hydroxylated (001) face of anatase-phase TiO2 bearing 4.7 terminal OH groups per square nanometer, Ti atom (in C3H8O2Ti; bonded to 2 O, and to 2 O of the surface) of the adsorbed product of the step (O)2Ti(OiPr)2* + H2O → (O)2Ti(OH)(OiPr)* + iPrOH (earlier: Ti(OiPr)4 binds at O-H and loses OiPr as iPrOH, then the grafted group loses OiPr as iPrOH to another O-H), at a coverage of 0.78/nm² by PBEsol ΔSCF on r2SCAN+rVV10 geometries (remark: not checked against measurements; the real surface's full reconstruction is left out; the product may have lower forms; less sure for a transition metal in a compound) -> core-level Ti 2p3/2 binding-energy shift (relative to Ti bonded to 4 O in gaseous Ti(OiPr)4) 0.44 eV